Simulation summary

[r2SCAN] TiN(001)/m-HfO2(010)/TiN(001) stack, Hf atom (bonded to 5 O at 1.99 to 2.21 Å and 1 N at 2.17 Å; bonded to the added O; 2.2 Å into the monoclinic HfO2(010) from the electrode's outer plane) at interstitial O (2.1 Å into the monoclinic HfO2(010) from the electrode's outer plane) in a stack (remark: one small model of the interface; the stack has a lower, rebuilt form; includes a wider rearrangement of the stack; atoms move off their sites): Hf Bader charge (ground state) = 2.59 e, electron gain on the core-hole atom in bands within about 1 eV of the Fermi level = 0.55
[r2SCAN] monoclinic HfO2 [No. 14], H–S complex (H_{i}–S_{O}), charge +1, on the O site with 3 Hf at 2.04 to 2.14 Å, atom: Hf with 6 O at 2.04 to 2.27 Å and 1 S at 2.57 Å, 2.6 Å from the defect: net Bader charge on Hf in the ground state = 2.59 e, shift in the QTAIM atomic charge of Hf from its value in the defect-free crystal = -0.06 e